Calculated properties

1. initially pristine (10-10) surface of β-Si3N4 in which 0.8 nitrogen atoms per nm² have each been exchanged for 3 F, reaction N(surface) + 3 HF(g) → 3 F(surface) + NH3(g), surface area of 1.32 nm² per cell: RPBE//r²SCAN+rVV10 (remark: not checked against measurements; a rebuilt layer, which a real surface needn't reach) ΔE_r averaged over coverage from 0 to this value -8.57 eV